Simulation summary

Calculations on the reaction Mo(cyclo[CCHCHCHCH])(CO)2(NO)* → Mo(CO)2(NO)* + cyclo[CCHCHCHCH]* on Mo(321) with harmonic transition-state theory on optB88-vdW//rev-vdW-DF2 (remark: the same calculation in rev-vdW-DF2 missed its lab check on barriers) yield a log10 of the site-normalized backward rate constant in s⁻¹ at unit coverages, 300 °C of -2.6. Calculations on the reaction SiHCl2* → SiCl2* + H* on Mo/Si-terminated tetragonal MoSi2(110) with harmonic transition-state theory on optB88-vdW//rev-vdW-DF2 (remark: the same calculation in rev-vdW-DF2 missed its lab check on barriers) yield a log10 of the site-normalized backward rate constant in s⁻¹ at unit coverages, 300 °C of 10.1. With harmonic transition-state theory on RPBE//rev-vdW-DF2, we obtain for the reaction Ru(EtCp)(dmpd)* → Ru(dmpd)* + (EtCp)* on Ru(10-11) (dmpd: 2,4-dimethylpentadienyl) (remark: a lower path, on which other bonds change too, may exist; DFT didn't follow the whole path) a log10 of the site-normalized backward rate constant in s⁻¹ at unit coverages, 300 °C of -15.7 and a log10 γ at 300 °C, γ = reaction probability per gas-surface collision of -18.6. With harmonic transition-state theory on optB88-vdW//rev-vdW-DF2, we obtain for the reaction Ir(MeCp)(cod)* → Ir(cyclo[CCH2CH2CHCHCH2CH2CH])(MeCp)* + H* on Ir(100) (cod: 1,5-cyclooctadiene) (remark: the same calculation in rev-vdW-DF2 missed its lab check on barriers; an adsorbate's ring lies on the surface, and has nearly left its metal) a log10 of the site-normalized backward rate constant in s⁻¹ at unit coverages, 300 °C of -18.9.